Task: estimate the DFT-HSE06 result for Co migration by the interstitial mechanism in InP (zinc-blende, charge +1, unpaired electrons: 2) (remark: The search reached its limit of time before it had tried every likely hop, so a lower path is likelier than usual).
Answer: migration energy barrier for 3D percolation 0.49 eV

Q: What does DFT-HSE06 give for a vacancy of Zn next to a vacancy of Zn in zinc-blende ZnSe (F-43m) (remark: v_Zn–v_Zn can rearrange into a lower defect)?
A: The binding energy of the complex ((v_Zn-v_Zn)^-2 from v_Zn^-1 + v_Zn^-1, positive if bound) is 0.70 eV, the binding energy of the complex ((v_Zn-v_Zn)^-3 from v_Zn^-2 + v_Zn^-1, positive if bound) is -0.17 eV and the binding energy of the complex ((v_Zn-v_Zn)^-4 from v_Zn^-2 + v_Zn^-2, positive if bound) is -1.75 eV.

Q: What does r²SCAN+rVV10 with HSE06 band edges give for a Cl_O center in Te3SeO8 (P-1, no. 2) (site 2i at 0.32 0.36 0.07, in the growth that favours it most) (remark: further charges may be stable)?
A: The formation energy in the +3 charge state with the Fermi level at the valence band maximum is -1.97 eV, the formation energy in the +1 charge state with the Fermi level at the valence band maximum is -0.33 eV, the formation energy in the 0 charge state with the Fermi level at the valence band maximum is 1.88 eV and the formation energy in the -1 charge state with the Fermi level at the valence band maximum is 4.28 eV.

Q: What does DFT-HSE06 give for the (10-11) face of Föppl-structure lithium peroxide (terminated by half a layer of Li, with Li and O beneath, from the bulk band edges)?
A: The CBM depth below vacuum is 0.01 eV.

Task: estimate the DFT-r2SCAN result for the (100) surface of InF2 (C2/c) (ending in half a plane of In over F).
Answer: specific surface energy 0.18 J m⁻²

Task: estimate the DFT-r2SCAN result for the (10-11) face of Ti5C4N (R-3m, no. 166) (terminated by half a layer of N, with Ti beneath).
Answer: direction-averaged surface stress (tensile positive) -1.2 N/m

Task: estimate the DFT-r2SCAN result for diffusion of interstitial vanadium in zinc-blende boron arsenide (F-43m, no. 216) (1+ charge state, unpaired electrons: 2).
Answer: migration energy (E_m) for three-dimensional transport 2.56 eV

Q: What does DFT-HSE06 give for a N_S center in AgCuIn2S4 (I-42m, no. 121) (remark: further charges may be stable)?
A: The trap level E_t − E_v (0/-1) is 0.66 eV and the trap depth E_c − E_t (0/-1) is 0.42 eV.

Q: What does RPA+ on HSE06's orbitals give for diffusion of interstitial ruthenium in corundum aluminium oxide (1+ charge state, unpaired electrons: 1) (remark: this method missed its lab check)?
A: The hopping barrier within the (0 0 1) plane is 2.95 eV.

Task: estimate the DFT-r2SCAN result for a neutral v_Cu center in NaCuO (I4/mmm, no. 139) (Cu-rich).
Answer: defect formation enthalpy ΔH_f 1.53 eV

Task: estimate the DFT-r2SCAN result for oxygen-vacancy-assisted migration of oxygen-site nitrogen in tetragonal stannous oxide (P4/nmm, no. 129) (1- charge state) (remark: In r2SCAN, at the highest saddle, a mostly filled level lies 0.15 eV above the host's conduction edge, so with that method's gap the defect may not hold this charge there).
Answer: barrier to migration along the (0 0 1) plane 1.82 eV, highest TS energy among impurity hops 1.82 eV and three-dimensional diffusion barrier (upper limit) 3.54 eV

Task: estimate the DFT-r2SCAN result for the (101) face of ordered Ge0.5Si0.5S2 (I-4, no. 82) (terminated by half a layer of S, with S and Ge beneath, from the bulk band edges).
Answer: CBM depth below vacuum 4.00 eV

Task: estimate the DFT-HSE06 result for a Mg_Ga center in ordered Ga0.5Al0.5Sb (P-4m2, no. 115).
Answer: trap level E_t − E_v (0/-1) 0.02 eV and trap depth E_c − E_t (0/-1) 1.08 eV

Q: What does r²SCAN with HSE06 band edges give for a Cl_O center in MgTeO4 (P2/c, no. 13) (site 4g at 0.24 0.12 0.59, in equilibrium with the phases into which the crystal would decompose) (remark: further charges may be stable)?
A: The formation energy for E_F in the middle of the band gap is 2.52 eV.

Task: estimate the DFT-r2SCAN result for the (100) surface of TlNiO3 (Pnma) (ending in 2 O over TlO).
Answer: surface relaxation Δz of the outer O atoms (relative to the slab center, outward positive) -0.19 Å

Task: estimate the DFT-r2SCAN result for a hole trapped by its own lattice distortion in SrWO4 (strontium tungstate) (P4/nbm, no. 125).
Answer: trapping energy E_trap 0.80 eV, level energy relative to the VBM (E − E_VBM) 2.26 eV and energy cost of the lattice distortion 1.46 eV

Task: estimate the DFT-r2SCAN result for the (10-10) face of TmRhSn (P-62m, no. 189) (terminated by half a layer of TmRhSn, with Sn beneath).
Answer: specific surface energy 1.45 J m⁻²

Q: What does r²SCAN with HSE06 band edges give for a Li_Zn center in MgZnSeS (R3m, no. 160) (in the growth that favours it most) (remark: further charges may be stable)?
A: The formation energy in the 0 charge state with the Fermi level at the valence band maximum is 1.01 eV and the formation energy in the -1 charge state with the Fermi level at the valence band maximum is 1.61 eV.

Q: What does DFT-r2SCAN give for W migration by the interstitial mechanism in GaN (P63mc) (wurtzite, charge +3, unpaired electrons: 1)?
A: The barrier to migration along the (0 0 1) plane is 1.35 eV and the three-dimensional diffusion barrier (upper limit) is 1.52 eV.

Q: What does DFT-HSE06 give for the (100) face of olivine Mn2GeS4 (Mn-terminated, with 2 S beneath, from the bulk band edges)?
A: The CBM depth below vacuum is 4.45 eV.

Q: What does DFT-HSE06 give for the (11-20) surface of Sr3MgPtO6 (R-3c) (ending in 2 Sr over 2 O, from the bulk band edges)?
A: The ionization energy is 4.00 eV.

Task: estimate the RPA+ on r²SCAN's orbitals result for diffusion of interstitial antimony in zinc-blende gallium(III) phosphide (1+ charge state).
Answer: migration energy barrier for 3D percolation 1.17 eV

Q: What does r²SCAN with HSE06 band edges give for interstitial Se in Zn2SeS (P-4m2)?
A: The trap level E_t − E_v (+2/+1) is 0.18 eV, the trap depth E_c − E_t (+2/+1) is 2.57 eV, the trap level E_t − E_v (+1/0) is 0.63 eV and the trap depth E_c − E_t (+1/0) is 2.13 eV.

Task: estimate the DFT-r2SCAN result for the (10-10) face of kappa-phase Zr9Mo4B (terminated by half a layer of Zr, with 2 Zr and 2 Zr beneath).
Answer: vacuum work function 3.48 eV